HISS predicts that O-deficient site (V_O) with added F close to the a-SiO2/a-InGaZnO4 interface (a-InGaZnO4 side of interface 1, d = 3.3 Å) (remark: one site in one model; includes a wider rearrangement of the stack; a lower structure may be missing; not checked against measurements) has a binding energy (positive if bound) relative to a free F atom (Fermi level at the VBM of amorphous InGaZnO4) of 1.67 eV and a binding energy (positive if bound) relative to a free F atom (Fermi level at mid-gap of amorphous InGaZnO4) of 3.45 eV.